Computed values

NbRuCu intermetallic (I4mm, no. 107) by BEEF-vdW (remark: doubtful: it includes the strain energy of another functional's geometry) -> E$_{form}$ -0.1 eV per atom
titanium niobium silicide (TiNb$_{2}$Si$_{2}$) (P4/mbm, no. 127) by DFT-PBEsol -> second-order elastic constant C$_{33}$ 323.1 GPa, second-order elastic constant C$_{44}$ 150.2 GPa, Poisson's ratio from the Hill-averaged bulk and shear moduli 0.222, longitudinal sound speed in the polycrystalline material 7.657 km s⁻¹, aggregate shear-wave velocity V$_{S}$ 4.578 km s⁻¹, elastic Debye temperature θ$_{D}$ 607.9 K